Simulation summary

r2SCAN meta-GGA gives ScMg2Pd2Ga [Pmc21, no. 26] a Vzz at the Sc nucleus of 1.44 ×10²¹ V/m², a η of the EFG at Sc of 0.90, a magnitude of the Sc quadrupole coupling constant of 7.68 MHz, a highest NQR transition frequency for Sc of 1.50 MHz, a Vzz at the Ga nucleus of -2.17 ×10²¹ V/m² and a η of the EFG at Ga of 0.87. r2SCAN meta-GGA predicts that Y2CrZnAs2O2 [P-4m2] has a Vzz at the Zn nucleus of 1.64 ×10²¹ V/m², a η of the EFG at Zn of 0.00, a magnitude of the Zn quadrupole coupling constant of 4.82 MHz, a highest NQR transition frequency for Zn of 1.45 MHz, a Vzz at the As nucleus of 5.84 ×10²¹ V/m² and a η of the EFG at As of 0.00. r2SCAN meta-GGA predicts that NbCoAl5 [P4/mmm, no. 123] has a Vzz at the Nb nucleus of -4.64 ×10²¹ V/m², a η of the EFG at Nb of 0.00, a magnitude of the Nb quadrupole coupling constant of 35.9 MHz, a highest NQR transition frequency for Nb of 5.98 MHz, a Vzz at the Co nucleus of 2.99 ×10²¹ V/m² and a η of the EFG at Co of 0.00. r2SCAN meta-GGA predicts that Ca10(AsO4)6Se [P-3, no. 147] has a Vzz at the As nucleus of -2.59 ×10²¹ V/m², a η of the EFG at As of 0.24, a magnitude of the As quadrupole coupling constant of 19.5 MHz, a highest NQR transition frequency for As of 9.83 MHz, a Vzz at the Se nucleus of 6.82 ×10²¹ V/m² and a η of the EFG at Se of 0.00. r²SCAN+rVV10 gives C9H9BrN2O4 [P-1] a Vzz at the Br nucleus of 78.1 ×10²¹ V/m², a η of the EFG at Br of 0.08, a magnitude of the Br quadrupole coupling constant of 583 MHz and a highest NQR transition frequency for Br of 292 MHz. r2SCAN meta-GGA predicts that Zr6SnBi2 [P-62m, no. 189] has a Vzz at the Sn nucleus of -11.3 ×10²¹ V/m², a η of the EFG at Sn of 0.00, a Vzz at the Bi nucleus of 11.5 ×10²¹ V/m², a η of the EFG at Bi of 0.00, a magnitude of the Bi quadrupole coupling constant of 118 MHz and a highest NQR transition frequency for Bi of 19.6 MHz. r2SCAN meta-GGA predicts that BaRh3In2 [P6/mmm] has a Vzz at the In nucleus of -17.3 ×10²¹ V/m², a η of the EFG at In of 0.00, a magnitude of the In quadrupole coupling constant of 322 MHz and a highest NQR transition frequency for In of 53.7 MHz. r2SCAN meta-GGA gives AgGaO2 [Pna21] a Vzz at the Ag nucleus of 6.15 ×10²¹ V/m², a η of the EFG at Ag of 0.99, a Vzz at the Ga nucleus of 0.47 ×10²¹ V/m², a η of the EFG at Ga of 0.67, a magnitude of the Ga quadrupole coupling constant of 1.96 MHz and a highest NQR transition frequency for Ga of 1.05 MHz. r2SCAN meta-GGA predicts that SmMg2H7 [P41212, no. 92] has a Vzz at the Mg nucleus of 0.38 ×10²¹ V/m², a η of the EFG at Mg of 0.95, a magnitude of the Mg quadrupole coupling constant of 1.81 MHz and a highest NQR transition frequency for Mg of 0.482 MHz. r2SCAN meta-GGA predicts that Nb9O21(AsO4) [C2, no. 5] has a Vzz at the As nucleus of 4.68 ×10²¹ V/m², a η of the EFG at As of 0.00, a magnitude of the As quadrupole coupling constant of 35.2 MHz and a highest NQR transition frequency for As of 17.6 MHz. r²SCAN+U gives Y3MoO6 [R-3] a Vzz at the Y nucleus of -7.05 ×10²¹ V/m² and a η of the EFG at Y of 0.47. r2SCAN meta-GGA gives Ca3AgGa2 [Cmmm, no. 65] a Vzz at the Ga nucleus of -0.71 ×10²¹ V/m², a η of the EFG at Ga of 0.28, a magnitude of the Ga quadrupole coupling constant of 2.93 MHz and a highest NQR transition frequency for Ga of 1.48 MHz. r2SCAN meta-GGA predicts that ThIr2Si2 [P4/nmm, no. 129] has a Vzz at the Th nucleus of 15.0 ×10²¹ V/m², a η of the EFG at Th of 0.00, a magnitude of the Th quadrupole coupling constant of 1126 MHz and a highest NQR transition frequency for Th of 338 MHz. r2SCAN meta-GGA predicts that Pd9CuAg2 [P4/mmm] has a Vzz at the Cu nucleus of -0.30 ×10²¹ V/m², a η of the EFG at Cu of 0.00, a magnitude of the Cu quadrupole coupling constant of 1.57 MHz, a highest NQR transition frequency for Cu of 0.785 MHz, a Vzz at the Ag nucleus of 0.19 ×10²¹ V/m² and a η of the EFG at Ag of 0.00. r²SCAN+rVV10 gives C30H26CuN4O4 [P-1, no. 2] a Vzz at the Cu nucleus of -5.86 ×10²¹ V/m², a η of the EFG at Cu of 0.71, a magnitude of the Cu quadrupole coupling constant of 31.2 MHz and a highest NQR transition frequency for Cu of 16.8 MHz. r²SCAN+rVV10 predicts that Rb2TlVSe4 [I-42m, no. 121] has a Vzz at the Rb nucleus of -6.11 ×10²¹ V/m², a η of the EFG at Rb of 0.48, a magnitude of the Rb quadrupole coupling constant of 19.7 MHz, a highest NQR transition frequency for Rb of 10.2 MHz, a Vzz at the Tl nucleus of -13.6 ×10²¹ V/m² and a η of the EFG at Tl of 0.00. r2SCAN meta-GGA gives Cu2MgO4 [I41/a, no. 88] a Vzz at the Cu nucleus of -9.51 ×10²¹ V/m², a η of the EFG at Cu of 0.32, a magnitude of the Cu quadrupole coupling constant of 50.6 MHz, a highest NQR transition frequency for Cu of 25.7 MHz, a Vzz at the Mg nucleus of 0.87 ×10²¹ V/m² and a η of the EFG at Mg of 0.00. r2SCAN meta-GGA gives Cr4Rh2Ir3 [C2/m, no. 12] a Vzz at the Rh nucleus of 3.08 ×10²¹ V/m² and a η of the EFG at Rh of 0.38. r2SCAN meta-GGA predicts that Sr2NiIrGa4 [Amm2, no. 38] has a Vzz at the Ni nucleus of -2.35 ×10²¹ V/m², a η of the EFG at Ni of 0.85, a magnitude of the Ni quadrupole coupling constant of 9.22 MHz and a highest NQR transition frequency for Ni of 5.14 MHz. r²SCAN+U+rVV10 predicts that CsTl2CuBr5 [I422, no. 97] has a Vzz at the Tl nucleus of -7.62 ×10²¹ V/m², a η of the EFG at Tl of 0.39, a Vzz at the Cu nucleus of -12.9 ×10²¹ V/m², a η of the EFG at Cu of 0.16, a magnitude of the Cu quadrupole coupling constant of 68.8 MHz and a highest NQR transition frequency for Cu of 34.6 MHz. r2SCAN meta-GGA gives YFe4Si2 [Pnnm, no. 58] a Vzz at the Y nucleus of -3.59 ×10²¹ V/m², a η of the EFG at Y of 0.41, a Vzz at the Si nucleus of 0.87 ×10²¹ V/m² and a η of the EFG at Si of 0.69. r²SCAN+rVV10 gives K6YbI8 [Fm-3m] a Vzz at the K nucleus of 0.50 ×10²¹ V/m², a η of the EFG at K of 0.59, a magnitude of the K quadrupole coupling constant of 0.730 MHz, a highest NQR transition frequency for K of 0.386 MHz and a Vzz at the Yb nucleus of 0.00 ×10²¹ V/m². r2SCAN meta-GGA gives NbP2O7 (niobium pyrophosphate) [Pca21, no. 29] a Vzz at the Nb nucleus of 7.98 ×10²¹ V/m², a η of the EFG at Nb of 0.06, a magnitude of the Nb quadrupole coupling constant of 61.8 MHz and a highest NQR transition frequency for Nb of 10.3 MHz. r²SCAN+rVV10 predicts that Rb2Ce3S6 [C2/m, no. 12] has a Vzz at the Rb nucleus of -4.56 ×10²¹ V/m², a η of the EFG at Rb of 0.01, a magnitude of the Rb quadrupole coupling constant of 14.7 MHz and a highest NQR transition frequency for Rb of 7.36 MHz.